compound, case, functional, remark, result
(101) surface of α-cristobalite SiO2 with a single-silanol density of 4.9 nm⁻², "C atom (in C9H23Al2O2; bonded to H, O and 2 C; one of 2 alike) of the adsorbed product of the step O-SiMe3* + [AlMe2(OiPr)]2 → O-Al2Me3(OiPr)2* + SiMe4 (earlier: SiMe3(NMe2) binds at O-H and loses NMe2 as HNMe2), coverage 0.61 per nm²", r2SCAN+rVV10, the product may have lower forms, carbon–hydrogen bond length 1.09 Å; carbon–oxygen bond length 1.45 Å; C–C bond length 1.51 Å; height relative to the topmost heavy atom of the surface before adsorption 1.7 Å
amorphous oxide with a metal composition of In:Ga:Zn = 3:2:1, "Ga atom (bonded to 4 O; 3.93 Å from the defect) at an O vacancy holding one H (charge -1; as H on metal; the missing O was bonded to 2 In and 2 Ga; nearest metals Ga at 2.0 Å, In at 2.1 Å, In at 2.2 Å, Ga at 2.2 Å and In at 3.5 Å)", r²SCAN, "such values missed their lab check; a learned potential made the glass; metals trap two of the electrons, and in HSE06 such forms are almost never as stable as charge +1", ⁷¹Ga C_Q 10.9 MHz; asymmetry ηQ of the quadrupole coupling tensor 0.60
aqueous cleavage of the Si-Cl bond of Si(SiH3)3-Cl (a cluster model of silicon after a halogen's etch) by HO2⁻ (keeping its O-O bond), "3 further explicit waters, etchant at 1 mol/L, associative path", ωB97M-V/C-PCM//B3LYP-D4, this method missed its lab check, "free energy of the pre-reaction complex with respect to the isolated reactants at 25 °C 33.8 kJ/mol; Gibbs free energy change for forming the intermediate adduct from the separated reactants at 25 °C -1.7 kJ/mol; Gibbs free energy ΔG at 25 °C of the second transition state, in which the Si–Cl bond breaks and H is transferred, referenced to infinitely separated reactants 10.7 kJ/mol; G_rel of the product complex (25 °C, reference: infinitely separated reactants) -69.3 kJ/mol"
melt-quenched amorphous InGaZnO4 (quench rate 270 K/ps), "O atom (bonded to 1 Ga and 2 Zn; 3.08 Å from the defect) at an O vacancy holding one H (charge +1; as H on metal; the missing O was bonded to 2 In and 2 Ga; nearest metals Ga at 1.9 Å, In at 2.2 Å, Ga at 2.6 Å, In at 2.8 Å and In at 3.5 Å)", LAK on r2SCAN geometries, "such values missed their lab check; a learned potential made the glass; the sign means little, as η is near 1", C_Q(¹⁷O) -3.57 MHz
gas-phase reaction TaF4(SMe) → TaF4 + SMe, -, a collision-limit estimate on CCSD(T)//PBE0-D3(BJ), not checked against measurements, "log10(k∞,max/s⁻¹) at 200 °C -16.3; log10(k∞,max/s⁻¹) at 300 °C -10.2; log10(k∞,max/s⁻¹) at 400 °C -5.9"
"SiO2 (amorphous, Si:OH = 6:1, model formula Si36O75H6)", "one He atom, at one cell's bottleneck, in a ring of 11 Si and 11 O atoms, centred 1.54 Å from the nearest atom of the undisturbed glass, closest contact He to H 1.78 Å", PBE0-D3(BJ) on r2SCAN+rVV10 geometries, not checked against measurements; the glass is a bond-switching model, "activation energy for permeation, from the gas phase to the top of the easiest path through the glass 0.22 eV; percolation barrier for diffusion through the glass, measured from the deepest site 0.28 eV"
splitting of a free TaF4Cl molecule into neutral TaF3Cl and F fragments, -, r2SCAN-D4//ωB97X-D3(BJ), not checked against measurements, energy required to break the bond at T = 0 K 6.00 eV
insertion IrCl(CO)3(g) + SiH2(g) → Ir(SiH2Cl)(CO)3(g), -, PBE0-D3(BJ)//ωB97X-D3(BJ), the same calculation in ωB97M-V missed its lab check on transition metals' reaction enthalpies, 298 K reaction enthalpy -304.3 kJ/mol
adsorbate-free Cu (111) facet, "N atom (in C6H18N3Ti; bonded to 2 C and Ti; one of 3 alike) of the adsorbed product of the step Ti(NMe2)4 → Ti(NMe2)3* + NMe2*, coverage 1.14 per nm²", r2SCAN+rVV10, the product may have lower forms, smallest bond length d(N–C) 1.44 Å; length of the longest nitrogen–carbon bond 1.45 Å; nitrogen–titanium bond length 1.90 Å; height relative to the topmost heavy atom of the surface before adsorption 3.2 Å
tetragonal (P42/nmc) ZrO2, "clamped to the polar phase's (001) plane at 0% biaxial strain, in its own lowest orientation", LDA, not checked against measurements, average high-frequency dielectric constant ε∞ 5.55
corundum-type Ga2O3, B_O, DD-RSH-CAM, -, minimum B–Ga interatomic distance in charge state -2 1.96 Å; B dopant offset from the lattice site at q = -2 0.03 Å
gaseous ZrF4(thf)⁻, "doublet, anion of: tetrafluoro(tetrahydrofuran)zirconium", ωB97X-D3(BJ), the ion is at best metastable, Hirshfeld charge q(Zr) 0.44 e; minimum Hirshfeld charge on a single F atom -0.36 e; most positive Hirshfeld charge on a single F atom -0.35 e; Hirshfeld charge on the tetrahydrofuran ligand 0.00 e; Hirshfeld spin on Zr 0.86; lowest integrated spin density on a single F atom (Hirshfeld partitioning) 0.01